DFT results

With rev-vdW-DF2, we obtain for CH$_{3}$(a) → CH$_{2}$(a) + H(a) on the Ir(100) facet a stretched C-H bond length in the TS geometry (bond breaking) of 1.55 angstrom, a magnitude of the imaginary vibrational wavenumber at the saddle point, slab kept rigid of 743 1/cm, a net Bader charge of the adsorbate at the transition state of -0.13 e and a ZPE correction to E$_{a}$,fwd of -0.07 eV.
Calculations on the reaction Rh(acac)(cod)* + O* → Rh(cyclo[CH2CH2CHCHCH2CHCHCH])(acac)* + OH* on Rh(100) (acac: acetylacetonate, cod: 1,5-cyclooctadiene) with rev-vdW-DF2 yield a stretched C-H bond length in the TS geometry (bond breaking) of 1.31 angstrom, a H-O bond length in the transition state (forming bond) of 1.26 angstrom, a magnitude of the imaginary vibrational wavenumber at the saddle point, slab kept rigid of 1151 1/cm, a net Bader charge of the adsorbate at the transition state of -0.91 e and a ZPE correction to E$_{a}$,fwd of -0.09 eV.